Computed values

[r2SCAN meta-GGA] substitutional Si on W sites at the WSi₂(110)/TiN(111) interface (tetragonal WSi₂, N-terminated TiN), one antisite atom per 0.71 nm², matched at 4:9 surface cells, rotated by 0.2°, TiN strained by 1.2% and 0.4% (remark: not checked against measurements; an idealized interface, with no sites tried inside the TiN): E_seg,FS (antisite, bulk WSi₂ substitutional site to WSi₂ fracture surface, negative if bound) = -7.63 eV